TiGeTe4 (space group Cmc2_1), P incorporated on the Te sublattice (P_Te) (site 4 of 4), 1 out of 24 | r2SCAN+D3(BJ)-ATM | substitution energy 0.65 eV
B8 magnesium telluride, Y incorporated on the Mg sublattice (Y_Mg), 1 out of 18 | hybrid DFT (HSE06) (remark: doubtful: it includes the strain energy of another functional's geometry) | substitution energy -0.74 eV
Ca2AgZn3Sn4 (space group C222), Ge substituting for Sn (site 2 of 3), 1 in 12 | DFT (LDA) | substitution energy -0.02 eV
Hf2MnCo3 (space group R-3m), Cu substituting for Co, 1 in 12 | MACE-MPA-0 (machine-learned potential) | substitution energy 0.56 eV
VHf2C3 (space group P-3m1), N incorporated on the C sublattice (N_C) (next to 3 Hf and 3 V), 1 out of 12 | MS-PBEl | substitution energy -1.38 eV
NiCrP (space group P-62m), S incorporated on the P sublattice (S_P) (9-fold site), 1 out of 9 | PET-OMat-S (machine-learned potential) | substitution energy 1.00 eV
Sr4PSe2 (space group P2_1/m), C incorporated on the P sublattice (C_P), 1 out of 4 | PET-MAD-S 1.6 (machine-learned potential) | substitution energy 4.28 eV
Cu7Ag (space group Fmmm), Li incorporated on the Ag sublattice (Li_Ag), 1 out of 4 | vdW-DF2 | substitution energy -0.93 eV
copper(I) hexafluoroantimonate (space group Fm-3m), P incorporated on the Sb sublattice (P_Sb), 1 out of 4 | DFT (r2SCAN) | substitution energy -1.47 eV
PtCu3 (space group Pm-3m), Pb substituting for Pt, 1 in 8 | r2SCAN+SOC (remark: doubtful: it includes the strain energy of another functional's geometry) | substitution energy 1.37 eV
Sn3ZrS6Se2 (space group P3m1), Te incorporated on the Se sublattice (Te_Se) (next to 3 Zr), 1 out of 6 | r2SCAN+rVV10 | substitution energy 0.89 eV
Ta3ZrC4 (space group Pmmm), Hf incorporated on the Zr sublattice (Hf_Zr), 1 out of 4 | optB88-vdW (remark: doubtful: it includes the strain energy of another functional's geometry) | substitution energy -0.18 eV
Pd13Te3 (space group Fd-3m), Se substituting for Te (site 1 of 2), 1 in 6 | PET-MAD-S 1.6 (machine-learned potential) | substitution energy 0.36 eV
VCuMgO4 (space group Cmcm), P incorporated on the O sublattice (P_O) (4-fold site), 1 out of 16 | WC (remark: doubtful: it includes the strain energy of another functional's geometry) | substitution energy 5.39 eV
AuPdSrSi2 (space group I-4m2), In incorporated on the Si sublattice (In_Si), 1 out of 10 | vdW-DF2 | substitution energy -0.16 eV
YAlGeO5 (space group Pbam), F substituting for O (next to 2 Ge), 1 in 20 | r2SCAN+D3(BJ) | substitution energy 1.82 eV
alpha-antimony telluride, B incorporated on the Sb sublattice (B_Sb), 1 out of 14 | MS-B86bl (remark: doubtful: it includes the strain energy of another functional's geometry) | substitution energy 1.82 eV
rock-salt GaTe (space group Fm-3m), Sn substituting for Ga, 1 in 27 | SevenNet-l3i5 (machine-learned potential) | substitution energy -0.08 eV
CdBeSe2 (space group I-42d), Mg incorporated on the Be sublattice (Mg_Be), 1 out of 8 | DFT (r2SCAN) | substitution energy -0.92 eV
InFeB2O6 (space group R-3), Hg substituting for In, 1 in 7 | DFT (r2SCAN) (remark: not the ground state) | substitution energy 4.99 eV
VRuRhZn (space group F-43m), Ti substituting for V, 1 in 8 | DFT (r2SCAN) | substitution energy -1.09 eV
AlB2-type scandium diboride, Zn incorporated on the Sc sublattice (Zn_Sc), 1 out of 8 | PET-OMAD-S (machine-learned potential) | substitution energy 3.65 eV
NiB4 (space group R-3m), P substituting for B (7-fold site), 1 in 52 | DFT (r2SCAN) | substitution energy 1.91 eV
cubic diamond (carbon), Se on a lattice site (Se_C), 1 out of 54 | hybrid DFT (HSE06) (remark: doubtful: it includes the strain energy of another functional's geometry) | substitution energy 15.55 eV